compound  symmetry  case  method  remark  result
FeAu7  I4/mmm  -2% uniaxial strain along [110]  DFT (PBEsol)  -  DOS within ~0.4 eV of EF 0.724 states/eV per atom; largest atomic spin magnetic moment 3.112 Bohr magnetons; energy difference ΔE with respect to the unstrained lattice 0.779 meV per atom; uniaxial stress (+ tensile, − compressive) -0.827 GPa
Ti7ZrSi8  Pmmm  -  DFT (PBEsol)  -  DOS within ~0.4 eV of EF 0.593 states/eV per atom
Mo3W4N7  P-6m2  P-6m2 order with 7% unlike pairs  DFT (PBEsol)  -  DOS within ~0.4 eV of EF 0.527 states/eV per atom; E_rel (reference: P-6m2 ordering, 21% unlike pairs) 10.16 meV per atom
NiCo6Fe2Si3  I4/mmm  +1% uniaxial strain along [100]  vdW-DF-cx  -  DOS within ~0.4 eV of EF 0.928 states/eV per atom; spin polarisation near the Fermi level -45.35 %; largest atomic spin magnetic moment 2.755 Bohr magnetons
Nb2TaC3  P-6m2  -  r2SCAN meta-GGA  -  DOS within ~0.4 eV of EF 0.402 states/eV per atom
TiZrSi4  Pmmn  +3% biaxial strain in the (010) plane  DFT (PBE)  -  DOS within ~0.4 eV of EF 0.303 states/eV per atom; energy difference ΔE with respect to the unstrained lattice 20.12 meV per atom; average in-plane stress (σxx + σyy)/2 (tensile > 0) 6.604 GPa
B6N3AsP2  Cm  -  DFT (PBEsol)  -  DOS within ~0.4 eV of EF 0.042 states/eV per atom
Mo3Ta2HfC6  Pm  +3.6% shear strain between [001] and [010]  DFT (PBEsol)  -  DOS within ~0.4 eV of EF 0.391 states/eV per atom; energy difference ΔE with respect to the unstrained lattice 8.522 meV per atom; shear stress 7.144 GPa
TaNbWC3  P-62c  -  DFT (PBE)  -  DOS within ~0.4 eV of EF 0.451 states/eV per atom; energy per atom referenced to the P-6 atomic arrangement 5.899 meV per atom
Ge3Si5C4  Pm  at 15 GPa  GFN1-xTB (tight binding)  doubtful: it relaxed to a cell whose proportions differ from the given one's by over 8%  DOS within ~0.4 eV of EF 0.215 states/eV per atom
InBPSb  P3m1  -  LAK  -  DOS within ~0.4 eV of EF 0.306 states/eV per atom
TaW3S8  Pmm2  at 4 GPa  optB88-vdW  -  DOS within ~0.4 eV of EF 0.212 states/eV per atom
MoW2VSi8  P2/m  -1% biaxial strain in the (010) plane  r2SCAN meta-GGA  -  DOS within ~0.4 eV of EF 0.234 states/eV per atom; energy difference ΔE with respect to the unstrained lattice 4.972 meV per atom; average in-plane stress (σxx + σyy)/2 (tensile > 0) -6.132 GPa
Al3Zr4C6  P63/mmc  -1% uniaxial strain along [11-20]  r2SCAN meta-GGA  -  DOS within ~0.4 eV of EF 0.086 states/eV per atom; energy difference ΔE with respect to the unstrained lattice 1.564 meV per atom; uniaxial stress (+ tensile, − compressive) -4.048 GPa
WTi2HfO8  Imm2  -  WC  -  DOS within ~0.4 eV of EF 0.449 states/eV per atom; spin polarisation near the Fermi level 38.35 %; largest atomic spin magnetic moment 0.927 Bohr magnetons
Ni2CoRuGe4  Pm  -  optB86b-vdW  -  DOS within ~0.4 eV of EF 0.424 states/eV per atom